First-principles data

We ran PET-MAD-S 1.6 (machine-learned potential) on Ni2SeO in Fmmm (remark: doubtful: the cell and its end members may not have kept one structure) and found that its energy of mixing from NiO and NiSe in the P42/mmc structure is 311.4 meV/atom.